{"compound": "low-quartz SiO2 (0001) surface covered with geminal silanols at 9.7 OH groups per nm²", "system": "etch step (*O)2SiF2 + Cl2(g) → (*O)SiClF2 + *OCl (Cl2 breaking the Si-O back bond), in-plane cell area of 1.44 nm²", "method": "HSE06-D3(BJ)//r2SCAN+rVV10 with a ωB97M-V cluster correction", "remark": "r2SCAN+rVV10 missed its lab check on barriers; a lower path may exist", "activation barrier (from the adsorbed state) [eV]": 3.37, "transition-state energy (relative to the separated reactants) [eV]": 3.05, "overall barrier (largest rise from any state to a later one) [eV]": 3.37}